Computed values

crystal  system  method  remark  ⁶⁷Zn quadrupolar coupling constant C_Q [MHz]
amorphous GaZnO_x (Ga/Zn = 1/5)  Zn atom (bonded to 3 O; 3.48 Å from the defect) at an O vacancy (charge +2; the missing O was bonded to 2 Ga and 1 Zn; nearest metals Ga at 2.1 Å, Zn at 2.6 Å, Zn at 3.0 Å, Ga at 3.3 Å and Zn at 3.4 Å)  HSE06 on r2SCAN geometries  such values missed their lab check; a learned potential made the glass; the sign means little, as η is near 1  -40.9
amorphous InZnO_x (In/Zn = 1/2)  Zn atom (bonded to 4 O; 3.54 Å from the defect) at an O vacancy holding two H (charge 0; as two H on metals; the missing O was bonded to 1 In and 3 Zn; nearest metals Zn at 1.9 Å, Zn at 2.0 Å, In at 2.1 Å, Zn at 2.7 Å and Zn at 2.9 Å)  HSE06 on r2SCAN geometries  such values missed their lab check; a learned potential made the glass  34.2